Computed values

At the PBEsol level, a (10-10) film of CrIr5 (about 12 Å thick ({11-20} on the underlying hexagonal axes), with Ni for the outermost Ir) shows a workfunction of 4.84 eV.

According to SOGGA, a (1 0 0)-oriented tetragonal CoPrGe₃ surface in I4mm (4.2-Å-thick slab) (remark: doubtful) has a workfunction of 4.30 eV.